Computed values

Formula  Symmetry  Functional  Site-resolved magnetic moment (Au) [Bohr magnetons]
Zr$_3$AuC$_2$  No. 194  DFT-r2SCAN  0.05